First-principles data

According to r2SCAN+U, Np₂FrF₈ (space group C2/m) has a minimum neptunium–fluorine bond distance d_min of 2.33 Å and a minimum francium–fluorine bond distance d_min of 3.05 Å.
According to r2SCAN meta-GGA, Y4Mg5In (space group C2/m) has a minimum yttrium–magnesium bond distance d_min of 3.15 Å, a minimum yttrium–indium bond distance d_min of 3.18 Å and a nearest-neighbour spacing d(Mg–Mg) of 3.19 Å.
At the r2SCAN meta-GGA level, Sn₆V₆Ti (space group P6/mmm) shows a nearest-neighbour spacing d(V–V) of 2.70 Å, a minimum vanadium–tin bond distance d_min of 2.75 Å and a minimum titanium–tin bond distance d_min of 2.82 Å.
At the r2SCAN meta-GGA level, Hf₂S₃ (space group R-3) shows a minimum hafnium–sulfur bond distance d_min of 2.56 Å.
At the r2SCAN meta-GGA level, Ir₄ScB (space group P6/mmm) shows a minimum iridium–boron bond distance d_min of 2.16 Å, a nearest-neighbour spacing d(Ir–Ir) of 2.64 Å, a minimum scandium–boron bond distance d_min of 3.05 Å and a minimum scandium–iridium bond distance d_min of 3.05 Å.
At the r2SCAN meta-GGA level, GaMg₂ (space group P-62m) shows a minimum magnesium–gallium bond distance d_min of 2.75 Å.
According to r2SCAN+rVV10, Rb2AgSb (space group Cmcm) has a minimum silver–antimony bond distance d_min of 2.69 Å and a nearest-neighbour spacing d(Rb–Rb) of 3.70 Å.
According to r2SCAN meta-GGA, Ga₂CuIr₄Mn (space group P4/mmm) has a minimum iridium–copper bond distance d_min of 2.60 Å, a minimum iridium–gallium bond distance d_min of 2.60 Å and a minimum manganese–iridium bond distance d_min of 2.60 Å.
According to r2SCAN+rVV10, NpRbCl₆ (space group P-31c) has a minimum neptunium–chlorine bond distance d_min of 2.52 Å and a minimum rubidium–chlorine bond distance d_min of 3.31 Å.
At the r2SCAN+rVV10 level, LaY3Te6 (space group P21/m) shows a minimum yttrium–tellurium bond distance d_min of 2.99 Å and a minimum lanthanum–tellurium bond distance d_min of 3.28 Å.
At the r2SCAN meta-GGA level, CuYLa (space group I4mm) shows a minimum yttrium–copper bond distance d_min of 2.92 Å and a minimum lanthanum–copper bond distance d_min of 3.20 Å.
According to r2SCAN+rVV10, BaSnCl6 (space group Cc) has a minimum tin–chlorine bond distance d_min of 2.41 Å and a minimum barium–chlorine bond distance d_min of 3.10 Å.
According to r2SCAN meta-GGA, Li₆NI₂F (space group Pmmn) has a minimum lithium–nitrogen bond distance d_min of 1.89 Å, a minimum lithium–fluorine bond distance d_min of 1.94 Å and a minimum lithium–iodine bond distance d_min of 2.82 Å.
According to r2SCAN meta-GGA, AgY₄La₃ (space group P4/mmm) has a minimum yttrium–silver bond distance d_min of 3.16 Å and a minimum lanthanum–yttrium bond distance d_min of 3.65 Å.
At the r2SCAN meta-GGA level, Nb5W4Mn (space group P4/mmm) shows a minimum niobium–manganese bond distance d_min of 2.75 Å and a minimum niobium–tungsten bond distance d_min of 2.77 Å.
According to r2SCAN meta-GGA, Sr3Ir2Ge4 (space group C2/m) has a minimum iridium–germanium bond distance d_min of 2.45 Å and a minimum strontium–germanium bond distance d_min of 3.19 Å.
According to r2SCAN+rVV10, NpLi₂Br₆ (space group P-31c) has a minimum lithium–bromine bond distance d_min of 2.74 Å and a minimum neptunium–bromine bond distance d_min of 2.76 Å.
At the r2SCAN+rVV10 level, HfTm₂Cs₂Te₆ (space group C2/m) shows a minimum hafnium–tellurium bond distance d_min of 2.91 Å, a minimum thulium–tellurium bond distance d_min of 3.03 Å and a minimum cesium–tellurium bond distance d_min of 3.75 Å.
At the r2SCAN meta-GGA level, Rh₂RuNi (space group I4/mmm) shows a minimum nickel–ruthenium bond distance d_min of 2.62 Å and a nearest-neighbour spacing d(Rh–Rh) of 2.62 Å.
According to r2SCAN meta-GGA, IrNi₃Sc₄ (space group Pmmm) has a minimum scandium–nickel bond distance d_min of 2.72 Å and a minimum scandium–iridium bond distance d_min of 2.74 Å.
According to r2SCAN meta-GGA, CrCu₂Cs₂S₄ (space group P4₂/mcm) has a minimum chromium–sulfur bond distance d_min of 2.21 Å, a minimum copper–sulfur bond distance d_min of 2.34 Å and a minimum cesium–sulfur bond distance d_min of 3.58 Å.
At the r2SCAN meta-GGA level, half-Heusler MnCoSb (space group F-43m) shows a minimum cobalt–antimony bond distance d_min of 2.53 Å and a minimum manganese–cobalt bond distance d_min of 2.53 Å.
According to r2SCAN+rVV10, C5H5ClNO4Re (space group P21/c) has a minimum nitrogen–hydrogen bond distance d_min of 1.05 Å, a minimum hydrogen–carbon bond distance d_min of 1.08 Å, a minimum nitrogen–carbon bond distance d_min of 1.34 Å, a minimum hydrogen–oxygen bond distance d_min of 1.66 Å, a minimum carbon–chlorine bond distance d_min of 1.70 Å and a minimum rhenium–oxygen bond distance d_min of 1.72 Å.
At the r2SCAN meta-GGA level, Pd₂YSi₂ (space group I4/mmm) shows a nearest-neighbour spacing d(Si–Si) of 2.33 Å, a minimum palladium–silicon bond distance d_min of 2.45 Å and a minimum yttrium–silicon bond distance d_min of 3.15 Å.
At the r2SCAN+U+rVV10 level, IrNiKCl₆ (space group P312) shows a minimum iridium–chlorine bond distance d_min of 2.35 Å, a minimum nickel–chlorine bond distance d_min of 2.41 Å and a minimum potassium–chlorine bond distance d_min of 3.07 Å.
At the r2SCAN meta-GGA level, Co2VGa (space group Fm-3m) shows a minimum cobalt–gallium bond distance d_min of 2.48 Å and a minimum cobalt–vanadium bond distance d_min of 2.48 Å.
According to r2SCAN+U+rVV10, FeNaRbCl₄ (space group P2₁) has a minimum iron–chlorine bond distance d_min of 2.30 Å, a minimum sodium–chlorine bond distance d_min of 2.80 Å and a minimum rubidium–chlorine bond distance d_min of 3.22 Å.
At the r2SCAN+U level, PuUCl₆ (space group R-3) shows a minimum plutonium–chlorine bond distance d_min of 2.74 Å and a minimum uranium–chlorine bond distance d_min of 2.77 Å.
At the r2SCAN meta-GGA level, Co₂Mg (space group P6₃/mmc) shows a nearest-neighbour spacing d(Co–Co) of 2.35 Å and a minimum magnesium–cobalt bond distance d_min of 2.81 Å.
According to r2SCAN+U, CeLi₂NaCl₆ (space group R3) has a minimum lithium–chlorine bond distance d_min of 2.50 Å, a minimum cerium–chlorine bond distance d_min of 2.76 Å and a minimum sodium–chlorine bond distance d_min of 2.77 Å.
At the r2SCAN meta-GGA level, dinickel boride (space group Fm-3m) shows a minimum nickel–boron bond distance d_min of 2.09 Å.
According to r2SCAN meta-GGA, RuMnTaHf (space group P4mm) has a minimum tantalum–manganese bond distance d_min of 2.64 Å, a minimum tantalum–ruthenium bond distance d_min of 2.73 Å and a minimum hafnium–manganese bond distance d_min of 2.74 Å.